Computed values

Within r²SCAN, hexagonal Ni6DySi4 in P-6m2 is found to have a bulk modulus K of 188 GPa.
The (11-28) face of hexagonal Pd5Sr4As3 in P-6m2 was studied in r²SCAN, where its workfunction equals 3.64 eV.
rhombohedral Cu4KAs2 in R-3m was studied in rev-vdW-DF2, where its V/N equals 17.9 A^3/atom.
Within HSE, rhombohedral FeCd2SbO6 in R3 is found to have a computed minimum direct band gap of 2.87 eV and a computed band gap in the presence of spin-orbit coupling of 2.87 eV.
orthorhombic Cu2Ni4Sr3P6 in Immm was studied in isotropic Eliashberg theory in r2SCAN, where its Tc (isotropic Migdal–Eliashberg) equals 1.4 K.
orthorhombic Tl3VO4 (thallium(I) orthovanadate) in Imm2 was studied in r²SCAN, where its magnetic moment per atom equals 0.00 μB/atom.
ZnMnO3 in R-3 was studied in r²SCAN, where its bulk modulus K equals 195 GPa.
Within r2SCAN+rVV10, hexagonal Hf5Ge3 in P6_3/mcm is found to have a bulk modulus K of 144 GPa.
orthorhombic SnPd2Ba2 in Fdd2 was studied in r²SCAN, where its crystallographic density Dx equals 7.05 g/cm3, its decomposition energy (negative if stable) equals -17 meV/atom, its E_coh equals 3.86 eV/atom and its electronic DOS g(EF) equals 0.07 per eV per atom.
Within r2SCAN+rVV10, trigonal Al2MgY3 in P-3m1 is found to have a magnetic moment per atom of 0.00 μB/atom.
monoclinic ZnCu2SiTeSe3 in Cm was studied in HSE, where its computed minimum direct band gap equals 1.37 eV, its crystallographic density Dx equals 5.33 g/cm3 and its decomposition energy (negative if stable) equals 17 meV/atom.
Within an optimally tuned hybrid (PBE-based), ZnSb2O4 in P42/mbc is found to have a tuned short-range exact-exchange mixing parameter of 23.8 % and a spatial spread of the Wannier orbital on which the hybrid functional is tuned of 1.13 Å².
Within r2SCAN+rVV10, InZr4Se8 in R-3m is found to have a shear modulus G of 23 GPa and a modulus of elasticity of 52 GPa.
Within HSE, corundum-type indium oxide is found to have a magnetic moment per atom of 0.00 μB/atom.
Within r²SCAN, orthorhombic Ru5Si3 in Pbam is found to have a redness minus yellowness (a* − b*) of 3.7.
Within HSE, perovskite calcium zirconium sulfide is found to have a computed bandgap of 2.03 eV.
Within r²SCAN, Sc2InS in P63/mmc is found to have a formation energy per atom of -1.33 eV/atom.
Within Boltzmann equation in r2SCAN+rVV10, orthorhombic GaCuSeS in I2_12_12_1 is found to have an off-diagonal share of the phonon thermal conductivity at 300 K (r2SCAN including dispersion interactions) of 1.49 %, a ratio of largest to smallest principal lattice thermal conductivity at 300 K from the phonon Boltzmann equation at the r²SCAN level of 1.10, a κ_lat along the lowest-conductivity axis (T = 300 K, BTE, r²SCAN) of 7.28 W/(m K), a mode-averaged phonon linewidth normalized by frequency at 300 K in r2SCAN with van der Waals corrections of 2.0 % and a r2SCAN BTE lattice thermal conductivity at 300 K, averaged over x, y and z of 7.68 W/(m K).
orthorhombic IrBa2O3 in Immm (compare: elements) was studied in RPBE, where its V0 (RPBE) equals 18.33 A^3/atom, its E_form (GGA-RPBE) equals -1.740 eV/atom and its largest atomic magnetic moment calculated with the RPBE functional equals 0.00 μ_B.
Within r²SCAN, the (010) face of monoclinic Al4CdAs4S in Cm is found to have a specific surface energy of 0.62 J m-2.
orthorhombic Au2GeO3 in P2_12_12_1 (carriers: electrons) was studied in HSE, where its minimum vertical separation between the two lowest conduction bands near the CBM (HSE06, up to 5 eV) equals 0.01 eV.
Sr2CaCu6(BO3)6 in C2 was studied in r2SCAN+U, where its V/N equals 12.0 A^3/atom.
Within r²SCAN, the (112) face of orthorhombic Ag2Ca in Imma is found to have a specific surface energy of 0.81 J m-2.
LiCaAlN2 in P21/c was studied in r2SCANh, where its computed minimum direct band gap equals 4.01 eV, its crystallographic density Dx equals 2.99 g/cm3 and its decomposition energy (negative if stable) equals -24 meV/atom.
Cd2SnO4 in Pbam was studied in an optimally tuned hybrid with spin-orbit coupling, where its computed bandgap equals 2.38 eV.
Within r²SCAN, orthorhombic NaBiO3 (sodium bismuthate) in Pnma is found to have a crystallographic density Dx of 7.20 g/cm3, a decomposition energy (negative if stable) of 33 meV/atom and an E_coh of 3.62 eV/atom. In the lab, NaBiO3 (R-3) shows a density of 6.5 g/cm³ (given as relative density).
Ti4ZnN2 in Cmcm was studied in r2SCAN with the coupling to phonons, where its Sommerfeld constant γ from r2SCAN equals 6.67 mJ/(mol K²).
tetragonal NiTh2C2 in I4/mmm was studied in r2SCAN+rVV10, where its magnetic moment per atom equals 0.00 μB/atom.
Within HSE, monoclinic Rh3Si5 in P2_1/c is found to have a computed minimum direct band gap of 1.04 eV and a computed band gap in the presence of spin-orbit coupling of 0.92 eV.
Within HSEsol, tetragonal In2AgAsS2 in I-4m2 is found to have a formation energy per atom of -0.46 eV/atom.
The (001) face of monoclinic Al2Te4O11 in P2_1/c was studied in r²SCAN, where its specific surface energy equals 0.72 J m-2.
Within r²SCAN, tetragonal GaZn2Zr in P4/mmm is found to have a bulk modulus K of 112 GPa.